Relaxed structures from a DFT study of interstitial H in amorphous In-Si-Zn oxide (In:Si:Zn = 3:1:2)

They can include metastable forms and reference structures, such as a clean host or a free molecule. Learned potentials proposed many of the starting structures, and made any amorphous part.

A periodic cell (HIn30O85Si10Zn20, charge -1), relaxed in r2SCAN:
146
Lattice="12.1842 0 0 0 12.1842 0 0 0 12.1842" pbc="T T T"
O 9.288 4.09 0.072
O 6.316 4.214 0.091
O 4.25 10.411 0.109
Si 9.522 2.477 0.166
In 11.306 10.548 0.187
O 1.717 7.582 0.594
Si 2.774 10.944 0.582
O 9.2 10.866 0.599
O 2.975 0.379 0.732
In 7.938 5.743 0.78
O 9.161 7.704 0.858
O 0.176 0.065 1.043
In 1.92 3.876 1
O 3.78 2.965 1.134
In 11.655 7.346 1.113
In 5.906 11.261 1.241
Zn 4.873 4.669 1.334
O 0.197 4.951 1.256
Si 5.33 7.816 1.277
O 6.295 9.118 1.42
O 9.096 1.876 1.616
O 3.119 5.569 1.716
O 6.13 1.638 1.755
O 6.136 6.535 1.892
Si 2.58 7.117 1.892
In 8.381 9.328 1.877
O 11.648 9.319 1.851
O 3.934 8.058 2.118
O 2.337 10.385 2.063
Zn 9.168 0.013 2.203
Zn 11.817 1.525 2.311
O 1.503 2.431 2.597
O 8.613 5.184 2.593
In 3.338 1.228 2.689
O 7.533 11.254 2.709
In 0.489 10.862 2.916
Zn 9.038 3.384 3.018
O 5.859 4.112 2.956
O 11.117 6.631 3.036
O 4.726 11.604 2.966
Si 5.998 2.513 3.141
Zn 11.695 4.781 3.113
O 10.95 2.994 3.19
O 1.721 7.322 3.247
O 10.884 11.994 3.229
O 8.833 8.578 3.691
Zn 3.483 10.345 3.682
O 7.459 2.336 3.945
H 3.497 4.694 3.861
O 4.763 1.982 4.013
O 2.058 0.016 4.09
In 5.637 5.896 4.112
In 9.154 6.492 4.113
Zn 6.262 11.497 4.24
Zn 1.571 3.392 4.276
In 12.051 7.836 4.448
O 2.968 4.7 4.67
In 3.304 7.235 4.921
O 0.09 9.957 4.861
O 0.152 4.429 5.029
O 9.251 4.431 4.991
O 7.236 6.823 5.074
O 9.51 1.329 5.236
Zn 11.078 2.801 5.167
O 3.118 9.387 5.228
In 10.746 11.675 5.319
O 0.07 1.195 5.421
Si 7.955 1.668 5.368
In 7.838 9.037 5.428
O 5.967 9.955 5.375
Si 1.669 0.803 5.493
O 2.483 2.205 5.603
O 10.402 7.323 5.633
O 6.93 0.48 5.691
O 1.365 7.364 5.921
O 9.087 10.616 5.999
O 5.521 4.74 6.126
In 3.816 3.654 6.475
Si 8.921 4.098 6.504
Zn 0.923 5.527 6.465
O 7.867 2.812 6.576
In 1.296 9.438 6.629
O 1.784 12.101 6.829
O 4.483 7.458 6.905
In 4.595 9.559 6.937
O 10.318 3.443 7.117
In 6.502 6.417 7.061
O 8.373 5.278 7.435
Zn 10.055 7.836 7.401
O 7.86 8.153 7.356
O 2.553 5.036 7.544
O 11.087 11.855 7.462
Zn 6.509 12.118 7.501
Zn 9.154 11.553 7.663
Zn 0.228 1.011 7.845
O 11.82 5.484 7.925
O 2.799 9.85 7.948
O 5.665 1.617 8.029
O 11.866 8.877 7.967
Si 11.32 3.998 8.322
O 5.946 10.525 8.31
O 3.328 2.516 8.421
O 0.311 2.873 8.417
Zn 7.501 2.283 8.59
In 3.576 6.683 8.67
Zn 7.55 9.412 8.746
Zn 2.486 11.546 8.692
O 8.06 0.486 8.757
Si 4.49 1.62 9.115
O 5.781 6.412 9.054
O 9.908 7.106 9.179
O 9.263 10.316 9.214
In 11.425 10.539 9.22
In 2.058 3.899 9.437
In 8.727 5.325 9.541
O 0.847 12.16 9.47
O 3.986 0.155 9.615
O 7.302 3.787 9.63
O 10.374 4.035 9.644
In 12.099 7.017 9.629
O 1.915 7.577 9.579
O 4.456 8.904 9.869
O 3.646 5.086 10.169
Zn 5.135 10.728 10.263
In 5.633 4.755 10.367
O 0.713 5.094 10.393
O 4.956 2.348 10.543
Zn 6.041 7.846 10.507
O 7.436 9.196 10.684
In 8.561 11.699 10.76
O 10.781 11.94 10.809
O 11.271 9.099 10.859
O 7.732 6.414 11.001
In 9.29 8.136 10.963
In 2.868 8.522 11.173
In 0.326 0.965 11.258
O 8.559 1.687 11.298
O 1.73 2.583 11.292
O 10.987 6.584 11.511
O 6.492 12.039 11.534
In 11.352 4.522 11.604
O 1.76 10.367 11.643
Zn 3.481 1.825 11.749
In 6.593 2.084 11.951
O 4.813 7.376 11.993
O 11.14 2.39 12.087

A periodic cell (HIn30O85Si10Zn20, charge -1), relaxed in HSE06:
146
Lattice="12.1842 0 0 0 12.1842 0 0 0 12.1842" pbc="T T T"
O 9.29 4.082 0.062
O 6.275 4.215 0.094
O 4.24 10.463 0.139
Si 9.561 2.479 0.15
In 11.262 10.547 0.152
O 1.726 7.602 0.592
O 9.175 10.848 0.585
Si 2.755 10.959 0.576
O 2.901 0.398 0.707
In 7.902 5.742 0.803
O 9.066 7.686 0.854
O 0.124 0.066 1.035
In 1.925 3.858 1.078
O 3.79 2.949 1.197
In 11.739 7.333 1.161
In 5.916 11.26 1.208
O 0.207 4.949 1.262
Si 5.307 7.8 1.273
Zn 4.884 4.694 1.414
O 6.264 9.109 1.404
O 9.241 1.864 1.614
O 6.241 1.656 1.662
O 3.1 5.571 1.667
O 6.094 6.499 1.825
O 11.621 9.325 1.8
Si 2.575 7.107 1.888
In 8.335 9.313 1.858
O 3.927 8.036 2.144
O 2.301 10.407 2.053
Zn 9.166 12.18 2.168
Zn 11.814 1.519 2.382
O 1.518 2.421 2.649
O 8.686 5.18 2.557
In 3.323 1.2 2.653
O 7.517 11.251 2.678
In 0.445 10.838 2.883
O 4.722 11.625 2.921
Si 6.088 2.494 3.049
Zn 9.098 3.391 3.008
O 5.953 4.101 2.979
Zn 11.726 4.823 3.143
O 11.095 6.658 3.052
O 1.676 7.308 3.216
O 10.881 11.993 3.24
O 10.997 3.032 3.251
O 8.722 8.561 3.684
Zn 3.457 10.4 3.662
O 4.837 1.942 3.897
O 7.525 2.3 3.888
O 2.061 0.007 4.084
In 9.029 6.496 4.106
H 4.078 3.315 4.232
Zn 6.255 11.516 4.217
Zn 1.768 3.405 4.331
In 5.374 5.643 4.354
O 3.575 4.118 4.529
In 11.974 7.844 4.486
O 0.056 9.958 4.833
In 3.265 7.351 4.897
O 0.347 4.467 4.993
O 9.279 4.481 4.99
O 7.081 6.744 5.053
Zn 11.168 2.85 5.198
O 3.111 9.438 5.216
O 9.528 1.341 5.267
Si 7.978 1.681 5.344
In 10.736 11.692 5.321
O 0.078 1.199 5.418
In 7.812 9.076 5.428
O 5.951 9.993 5.376
Si 1.657 0.754 5.5
O 10.308 7.344 5.616
O 6.92 0.526 5.667
O 2.515 2.106 5.711
O 1.327 7.428 5.902
O 9.061 10.661 5.982
O 5.504 4.724 6.362
O 7.874 2.855 6.524
Si 8.943 4.13 6.49
Zn 0.945 5.587 6.489
In 1.275 9.513 6.606
In 3.813 3.598 6.669
O 1.701 11.982 6.796
O 4.493 7.51 6.935
In 4.59 9.587 6.948
O 10.35 3.484 7.089
In 6.513 6.47 7.088
O 7.874 8.175 7.324
Zn 10.044 7.825 7.412
O 2.545 5.053 7.55
O 8.375 5.273 7.452
O 11.061 11.905 7.458
Zn 6.456 12.179 7.481
Zn 9.121 11.675 7.627
Zn 0.217 1.041 7.856
O 11.808 5.529 7.903
O 11.852 8.928 7.947
O 2.786 9.832 7.931
O 5.545 1.684 7.965
Si 11.332 4.044 8.322
O 5.958 10.554 8.271
O 0.314 2.917 8.411
Zn 7.389 2.371 8.484
O 3.24 2.511 8.505
In 3.572 6.691 8.646
O 7.983 0.58 8.712
Zn 7.566 9.453 8.715
Zn 2.439 11.5 8.718
Si 4.439 1.617 9.126
O 5.777 6.504 9.072
O 9.911 7.093 9.203
O 9.216 10.435 9.168
In 11.363 10.575 9.19
O 0.828 0.012 9.478
In 2.037 3.937 9.505
In 8.721 5.295 9.548
O 3.971 0.134 9.557
O 10.373 4.057 9.628
In 12.091 7.067 9.646
O 1.926 7.565 9.597
O 7.252 3.782 9.665
O 4.446 9.011 9.896
O 3.684 5.088 10.107
Zn 5.159 10.799 10.258
In 5.676 4.896 10.413
O 0.65 5.128 10.354
O 4.933 2.296 10.549
Zn 6.002 7.939 10.51
O 7.49 9.152 10.639
In 8.555 11.736 10.736
O 11.219 9.128 10.802
O 10.769 11.954 10.805
O 7.713 6.344 11.002
In 9.286 8.085 10.993
In 2.874 8.545 11.165
In 0.329 0.974 11.278
O 8.57 1.679 11.319
O 1.723 2.631 11.338
O 6.5 12.017 11.487
In 11.342 4.563 11.62
O 11.017 6.633 11.564
O 1.769 10.364 11.627
Zn 3.477 1.872 11.783
In 6.612 2.14 11.855
O 11.161 2.429 12.005
O 4.76 7.427 11.978

A periodic cell (HIn30O85Si10Zn20, charge -1), relaxed in r2SCAN:
146
Lattice="12.1842 0 0 0 12.1842 0 0 0 12.1842" pbc="T T T"
Si 9.511 2.48 0.09
O 6.324 4.174 0.081
O 4.16 10.391 0.112
In 11.386 10.517 0.163
O 1.718 7.658 0.568
O 9.257 10.846 0.573
Si 2.719 10.985 0.627
In 7.899 5.739 0.718
O 3.014 0.405 0.777
O 9.086 7.69 0.841
In 1.935 3.93 0.985
O 0.186 0.104 1.059
O 3.795 2.998 1.142
O 0.174 4.979 1.23
In 11.732 7.309 1.177
Si 5.301 7.824 1.239
In 5.845 11.253 1.262
Zn 4.892 4.707 1.364
O 6.261 9.124 1.425
O 9.084 1.879 1.539
O 3.102 5.611 1.632
O 6.111 1.58 1.736
O 6.083 6.49 1.734
In 8.355 9.336 1.838
Si 2.566 7.148 1.863
O 11.628 9.308 1.864
Zn 9.196 0.014 2.14
O 3.93 8.053 2.118
O 2.307 10.41 2.103
Zn 11.866 1.556 2.328
O 8.671 5.121 2.466
O 1.525 2.533 2.615
O 7.55 11.261 2.649
In 3.329 1.296 2.709
O 5.933 4.077 2.934
In 0.449 10.876 2.915
Zn 9.033 3.339 2.975
O 4.74 11.56 3.034
Si 6.018 2.474 3.115
Zn 11.685 4.773 3.097
O 11.051 6.619 3.074
O 10.937 2.985 3.173
O 1.665 7.327 3.202
O 10.871 12.012 3.222
O 8.743 8.524 3.634
Zn 3.384 10.447 3.791
O 7.488 2.278 3.899
O 4.792 1.969 4.008
In 9.001 6.435 4.005
O 2.043 0.054 4.073
Zn 1.843 3.68 4.178
Zn 6.35 11.435 4.213
In 5.41 5.64 4.266
In 11.915 7.888 4.44
O 3.123 4.921 4.846
H 5.588 9.136 4.81
O 9.222 4.449 4.937
In 3.177 7.207 4.928
O 0.063 9.983 4.864
O 0.214 4.443 4.955
O 7.126 6.731 5.044
Zn 11.158 2.845 5.139
O 9.52 1.321 5.239
Si 7.966 1.645 5.342
O 3.161 9.382 5.305
O 6.073 9.79 5.335
In 10.733 11.7 5.309
O 0.057 1.214 5.432
Si 1.667 0.881 5.464
O 2.481 2.277 5.514
O 6.931 0.451 5.647
O 10.154 7.517 5.617
In 8.124 8.841 5.564
O 1.217 7.393 5.884
O 9.046 10.65 5.973
O 5.542 4.636 6.243
Zn 0.98 5.496 6.416
O 7.86 2.804 6.533
In 3.74 3.684 6.519
Si 8.898 4.105 6.451
In 1.331 9.457 6.592
O 1.823 0.007 6.803
O 10.313 3.468 7.044
O 4.331 7.377 6.959
In 6.421 6.37 7.073
O 8.371 5.289 7.392
Zn 10.515 7.474 7.434
O 7.491 8.149 7.416
In 4.577 9.385 7.431
O 11.105 11.836 7.444
Zn 6.519 0.013 7.471
O 2.458 5.001 7.654
Zn 9.161 11.557 7.653
Zn 0.195 1.062 7.795
O 11.733 5.576 7.791
O 5.677 1.669 8.029
O 11.967 8.831 8.004
O 2.677 9.91 8.044
Si 11.295 4.074 8.247
O 0.289 2.946 8.341
O 6.035 10.607 8.278
O 3.303 2.486 8.433
Zn 7.538 2.296 8.584
Zn 2.481 11.68 8.643
O 8.081 0.497 8.744
In 3.505 6.521 8.753
Zn 7.609 9.422 8.77
Si 4.501 1.628 9.11
O 5.673 6.366 9.095
O 9.933 7.101 9.206
O 9.298 10.32 9.196
In 11.458 10.543 9.183
O 0.832 0.066 9.434
In 1.996 3.827 9.479
In 8.703 5.345 9.499
O 4.021 0.153 9.595
O 7.292 3.807 9.591
O 10.361 4.075 9.574
O 2.005 7.611 9.682
In 12.17 7.144 9.795
O 4.575 9.049 9.76
O 3.591 4.967 10.274
O 0.646 5.13 10.311
Zn 5.273 10.838 10.276
In 5.601 4.686 10.374
O 4.965 2.333 10.549
Zn 6.083 7.845 10.466
O 7.467 9.245 10.709
O 11.322 9.083 10.809
In 8.59 11.664 10.764
O 10.813 11.901 10.806
O 7.704 6.451 10.941
In 9.303 8.134 10.977
O 8.548 1.657 11.242
In 2.979 8.666 11.165
In 0.316 0.965 11.257
O 1.718 2.59 11.313
O 6.475 12.001 11.539
In 11.316 4.551 11.566
O 10.991 6.624 11.573
O 1.676 10.452 11.685
Zn 3.489 1.861 11.774
O 4.759 7.522 11.919
In 6.603 2.057 11.955
O 11.127 2.41 12.008
O 9.258 4.087 12.141

A periodic cell (HIn30O85Si10Zn20, charge -1), relaxed in HSE06:
146
Lattice="12.1842 0 0 0 12.1842 0 0 0 12.1842" pbc="T T T"
Si 9.544 2.481 0.062
O 6.333 4.164 0.064
O 4.191 10.411 0.106
In 11.406 10.492 0.147
O 1.853 7.636 0.416
O 9.286 10.793 0.569
Si 2.729 10.984 0.587
In 7.883 5.73 0.733
O 2.996 0.397 0.761
O 8.916 7.661 0.873
O 0.173 0.078 1.032
In 1.927 3.872 1.02
O 3.78 2.938 1.177
Si 5.355 7.821 1.241
In 5.883 11.243 1.243
Zn 4.909 4.628 1.343
O 0.199 4.952 1.316
In 12.01 7.268 1.41
O 9.104 1.843 1.488
O 3.174 5.555 1.473
O 6.279 9.133 1.468
O 6.153 1.606 1.707
Si 2.661 7.082 1.712
O 6.111 6.492 1.766
O 11.673 9.3 1.846
In 8.37 9.325 1.896
O 2.28 10.4 2.041
O 3.96 8.022 2.084
Zn 9.221 12.172 2.105
Zn 11.855 1.524 2.345
O 8.646 5.112 2.488
O 1.513 2.484 2.625
O 7.566 11.254 2.639
In 3.324 1.257 2.704
Zn 9.01 3.312 2.908
O 1.62 7.172 2.941
In 0.456 10.859 2.919
O 5.904 4.076 2.95
O 4.751 11.546 2.981
Si 6.015 2.475 3.094
O 10.891 2.962 3.136
Zn 11.614 4.771 3.173
O 11.021 6.646 3.211
O 10.873 11.991 3.221
O 8.835 8.54 3.703
Zn 3.424 10.364 3.656
O 7.489 2.287 3.88
O 4.804 1.921 3.966
In 8.944 6.42 4.027
O 2.057 0.017 4.067
Zn 1.689 3.58 4.231
In 5.411 5.744 4.19
Zn 6.341 11.463 4.195
In 11.601 8.018 4.613
In 3.053 7.106 4.77
H 5.518 9.18 4.825
O 0.015 10.018 4.872
O 0.063 4.335 4.998
O 9.214 4.489 4.982
O 3.016 9.212 5.026
Zn 11.046 2.776 5.127
O 2.723 4.962 5.051
O 7.103 6.758 5.051
O 0.06 1.196 5.342
O 9.499 1.34 5.269
Si 7.944 1.682 5.337
O 6.046 9.825 5.309
In 10.735 11.703 5.317
Si 1.659 0.858 5.44
O 2.502 2.239 5.499
O 6.927 0.477 5.637
In 8.09 8.848 5.618
O 1.074 7.383 5.763
O 9.973 7.547 5.829
O 9.041 10.654 5.985
O 5.428 4.652 6.163
Zn 0.998 5.455 6.338
O 7.812 2.848 6.511
In 3.646 3.721 6.541
Si 8.863 4.141 6.482
In 1.459 9.384 6.515
O 1.778 0.043 6.812
O 4.277 7.356 6.946
In 6.33 6.33 7.049
O 10.221 3.477 7.143
O 8.292 5.323 7.409
O 7.129 8.271 7.404
O 11.094 11.92 7.435
Zn 6.502 0.064 7.466
Zn 10.75 7.418 7.555
In 4.835 9.259 7.558
Zn 9.168 11.648 7.634
O 2.41 4.998 7.74
Zn 0.241 1.079 7.823
O 11.744 5.555 7.75
O 2.915 9.966 7.803
O 12.067 8.939 7.923
O 5.644 1.703 8.028
Si 11.277 4.094 8.268
O 0.263 2.964 8.386
O 6.122 10.679 8.352
O 3.277 2.515 8.465
Zn 7.512 2.329 8.564
Zn 2.51 11.623 8.596
O 8.077 0.548 8.737
In 3.485 6.503 8.743
Zn 7.698 9.443 8.773
Si 4.478 1.65 9.114
O 5.654 6.363 9.087
In 11.475 10.573 9.127
O 9.33 10.386 9.15
O 10.036 7.077 9.325
O 0.866 0.032 9.438
In 1.968 3.858 9.53
In 8.714 5.351 9.49
O 4.008 0.172 9.588
O 7.292 3.826 9.595
O 10.396 4.151 9.629
O 2.05 7.69 9.649
O 4.669 9.076 9.778
In 0.081 7.213 10.056
O 3.604 4.97 10.278
Zn 5.318 10.911 10.252
In 5.606 4.698 10.369
O 0.655 5.185 10.412
Zn 6.169 7.83 10.47
O 4.975 2.32 10.559
O 7.581 9.195 10.692
In 8.638 11.678 10.746
O 11.342 9.111 10.758
O 10.832 11.893 10.802
O 7.721 6.407 10.938
In 9.358 8.088 11.078
In 3.084 8.699 11.134
In 0.32 0.959 11.249
O 8.572 1.68 11.21
O 1.717 2.593 11.331
O 6.535 11.999 11.544
In 11.305 4.625 11.648
O 1.732 10.438 11.623
Zn 3.493 1.853 11.773
O 11.092 6.724 11.815
In 6.637 2.057 11.931
O 4.845 7.536 11.915
O 11.151 2.435 11.968
O 9.283 4.091 12.181

A periodic cell (In30O85Si10Zn20), relaxed in r2SCAN:
145
Lattice="12.1842 0 0 0 12.1842 0 0 0 12.1842" pbc="T T T"
O 6.285 4.162 0.048
O 9.282 4.037 0.137
Si 9.566 2.425 0.182
In 11.329 10.528 0.244
Si 2.721 10.908 0.525
O 1.697 7.583 0.643
O 9.2 10.799 0.598
O 2.925 0.337 0.659
In 7.873 5.658 0.782
In 1.913 3.818 0.898
O 9.032 7.636 0.865
O 0.181 0.096 1.066
O 3.798 2.855 1.074
In 11.639 7.334 1.096
In 5.92 11.199 1.131
O 0.217 4.981 1.206
Zn 4.829 4.567 1.294
Si 5.274 7.7 1.374
O 6.221 9.012 1.501
O 6.273 1.452 1.597
O 9.262 1.808 1.648
O 3.081 5.495 1.623
Si 2.521 7.002 1.917
In 8.322 9.295 1.878
O 11.652 9.288 1.944
O 5.982 6.359 1.976
O 2.302 10.338 2.008
Zn 9.174 12.135 2.222
O 3.889 7.933 2.29
Zn 11.842 1.562 2.353
In 3.317 1.165 2.629
O 1.591 2.572 2.618
O 8.383 5.103 2.657
O 7.51 11.216 2.686
O 5.799 3.803 2.845
O 4.662 11.412 2.78
Si 6.117 2.236 3.017
Zn 9.116 3.374 3.009
O 11.005 6.605 2.996
In 0.551 10.911 2.961
Zn 11.815 4.832 3.082
O 11.019 3.068 3.21
O 1.635 7.136 3.267
O 10.938 12.017 3.254
Zn 3.667 9.903 3.383
O 8.788 8.551 3.696
O 4.978 1.541 3.905
O 7.553 2.229 3.876
O 2.017 0.166 4.068
Zn 2.081 3.851 4.066
In 9.033 6.47 4.094
In 5.748 5.325 4.175
Zn 6.091 11.64 4.154
In 11.85 7.921 4.364
O 3.562 5.157 4.563
O 0.449 4.521 4.906
O 0.082 9.983 4.887
O 9.294 4.456 4.969
O 7 6.753 4.951
In 2.995 7.119 5.041
O 3.129 9.205 5.04
Zn 11.292 2.946 5.15
O 9.595 1.342 5.237
Si 8.033 1.611 5.339
O 5.923 10.017 5.252
In 10.804 11.755 5.339
Si 1.775 1.048 5.448
O 2.649 2.449 5.386
In 7.82 9.188 5.372
O 0.155 1.348 5.53
O 10.288 7.317 5.613
O 7.018 0.42 5.672
O 1.105 7.399 5.923
O 9.175 10.614 6.007
O 5.667 4.59 6.219
O 7.915 2.792 6.519
Si 8.958 4.088 6.473
Zn 0.829 5.542 6.503
In 3.823 3.776 6.565
In 1.134 9.379 6.67
In 4.54 9.533 6.737
O 2.025 0.282 6.837
O 4.411 7.395 6.76
In 6.501 6.441 7.004
O 10.378 3.469 7.069
O 7.804 8.187 7.241
O 8.371 5.263 7.395
Zn 9.97 7.828 7.39
O 2.527 5.149 7.53
O 11.171 11.833 7.461
Zn 6.504 12.067 7.469
Zn 9.204 11.566 7.665
Zn 0.291 1.054 7.804
O 2.757 9.902 7.758
O 5.638 1.578 7.946
O 11.76 5.518 7.947
O 11.772 8.846 8.032
O 5.867 10.454 8.218
Si 11.307 4.011 8.341
O 3.351 2.603 8.398
O 0.327 2.922 8.433
Zn 7.462 2.273 8.48
Zn 2.485 11.592 8.571
O 8.045 0.475 8.717
In 3.588 6.804 8.696
Zn 7.517 9.393 8.708
Si 4.478 1.619 9.044
O 5.782 6.412 8.98
O 9.805 7.111 9.18
O 9.237 10.305 9.207
In 11.418 10.542 9.27
In 2.053 3.958 9.445
O 0.855 12.145 9.444
In 8.672 5.31 9.513
O 3.96 0.161 9.561
O 7.286 3.723 9.619
O 10.328 4.03 9.634
In 12.033 7.049 9.638
O 1.849 7.625 9.569
O 4.379 8.761 9.803
Zn 5.083 10.657 10.149
O 3.646 5.152 10.152
In 5.629 4.751 10.321
O 0.676 5.125 10.389
O 4.953 2.337 10.472
Zn 5.991 7.787 10.555
O 7.375 9.138 10.635
In 8.567 11.675 10.747
O 10.793 11.909 10.842
O 11.217 9.076 10.91
O 7.625 6.338 11.003
In 9.23 8.116 10.987
In 0.345 0.94 11.245
O 1.752 2.578 11.234
In 2.821 8.493 11.203
O 8.591 1.63 11.329
O 6.475 11.954 11.415
O 10.911 6.577 11.511
In 11.316 4.525 11.594
O 1.654 10.333 11.631
Zn 3.494 1.754 11.673
In 6.606 2.063 11.81
O 11.172 2.397 12.019
O 4.739 7.379 12.067
O 4.173 10.337 12.182
